DFT results

Compound  Symmetry  Functional  Remark  Result
monoclinic CdAl₄O₇ (cadmium aluminum oxide)  C2/c, No. 15  DD-RSH-CAM with spin-orbit coupling  -  computed excess of the least direct gap over the band gap by DD-RSH-CAM 0.00 eV
Cu3Au-type Mn₃Sb(221) slab  -  r2SCAN meta-GGA  -  surface energy 1.05 J/m2
SrRhCd  P21/c  Meep, on r²SCAN  -  wire grid's extinction ratio at 365 nm 21.5 dB; wire grid's transmittance at 365 nm 65 %
MgMnSe2  R-3m  r2SCAN meta-GGA  -  net magnetic moment 0.00 μB/atom
orthorhombic SnWO₄  -  DD-RSH-CAM with spin-orbit coupling  -  computed excess of the least direct gap over the band gap by DD-RSH-CAM 0.01 eV
monoclinic Gd₂Ni₂O₅ (gadolinium nickel oxide)  Cc, No. 9  r²SCAN+U  -  magnetisation 0.00 T; lead of parallel spins over the best other order -22 meV per magnetic atom
monoclinic ScNb₂O₆ (scandium niobium oxide)  P2₁/c, No. 14  PBEsol+U  without LO-TO splitting  highest zone-center phonon frequency 757 cm-1
AgGaO2  Pna21  r²SCAN+rVV10  -  density 6.49 g/cm³; energy above competing phases 109 meV/atom; cohesive energy 4.33 eV/atom